1. Co2GaBiO6 [R3]: hybrid DFT (HSE06) (remark: not the ground state) enthalpy of formation -1.32 eV/atom
2. Ba2AlGa3Te8 [P-42m]: N12 enthalpy of formation -0.77 eV/atom
3. YScAuAg [F-43m]: vdW-DF3-opt1 enthalpy of formation -0.60 eV/atom
4. Ag2In [C2/c]: r2SCAN+rVV10 enthalpy of formation -0.05 eV/atom
5. wurtzite GaSb [P63mc]: DFT-LDA enthalpy of formation -0.13 eV/atom [expt.: GaSb (F-43m): formation enthalpy -41.8 kJ/mol (298 K)]
6. Cu2ZnGeSe4 [I-4]: DFT (r2SCAN) enthalpy of formation -0.44 eV/atom
7. As5P3 [P1]: r2SCAN+D3(BJ) enthalpy of formation 0.04 eV/atom
8. V2Mn3Al [P4/mmm]: PET-OMat-S (machine-learned potential) enthalpy of formation -0.31 eV/atom
9. GeSnS2Se2 [Cm]: r2SCAN+rVV10 (remark: doubtful: it includes the strain energy of another functional's geometry) enthalpy of formation -0.36 eV/atom
10. Sr2CaS3 [P-3m1]: hybrid DFT (HSE06) enthalpy of formation -2.29 eV/atom
11. TiO2 [C2/m]: DFT (PBEsol) (remark: doubtful: two programs disagree under PBEsol) enthalpy of formation -3.09 eV/atom [expt.: TiO2 (tetragonal (γ)): formation enthalpy -944 kJ/mol (298 K)]
12. FrAlO2 [Fd-3m]: DFT (PBEsol) enthalpy of formation -2.50 eV/atom
13. SnZn3SSe3 [P3m1]: hybrid DFT (HSE06) enthalpy of formation -0.68 eV/atom
14. TaNiGe2 [P4/mmm]: PET-OMat-S (machine-learned potential) enthalpy of formation 0.03 eV/atom
15. La2Ag2ZnHgGa4 [C222]: DFT (PBEsol) enthalpy of formation -0.50 eV/atom
16. Na2Mg2AsSb [P4mm]: optPBE-vdW enthalpy of formation -0.61 eV/atom
17. GaAl2As2P [Cm]: DFT (PBEsol) enthalpy of formation -0.43 eV/atom
18. HfPbSe3Te [P3m1]: HSE06+D3(BJ) enthalpy of formation -0.65 eV/atom
19. InAlB2P4 [Pm]: DFT-LDA enthalpy of formation -0.06 eV/atom
20. Ba3Mg3Pd3Zn2Cd [Cm]: AM05 (remark: doubtful: it includes the strain energy of another functional's geometry) enthalpy of formation -0.37 eV/atom
21. MgRh2AgB [P4/mmm]: DFT (r2SCAN) enthalpy of formation -0.25 eV/atom
22. Pb6CdTe7 [I4/mmm]: DFT (PBEsol) enthalpy of formation -0.35 eV/atom
23. Ba2FeLi [R3m]: AM05 (remark: not the ground state; doubtful: it includes the strain energy of another functional's geometry) enthalpy of formation 0.55 eV/atom
24. GaVO4 [F-43m]: DFT (PBEsol) enthalpy of formation -2.18 eV/atom
25. Nb2Mo2SSe7 [P3m1]: rVV10 enthalpy of formation -0.72 eV/atom
26. SnHg2TeSSe [P2_1]: DFT (PBEsol) enthalpy of formation -0.17 eV/atom
27. Pb2Zn5S5Te2 [R3m]: DFT (PBEsol) enthalpy of formation -0.47 eV/atom
28. NaLi2F3 [I4/mmm]: r2SCAN-L enthalpy of formation -2.89 eV/atom
29. SrScRu2Ge2 [P4mm]: MS0 enthalpy of formation -0.58 eV/atom
30. BaLaAgS2Se [Cmcm]: DFT (r2SCAN) enthalpy of formation -1.91 eV/atom
31. MgSrCu2 [P6_3/mmc]: DFT (PBEsol) enthalpy of formation -0.04 eV/atom
32. AuGeSiP3 [Cm]: hybrid DFT (HSE06) enthalpy of formation -0.10 eV/atom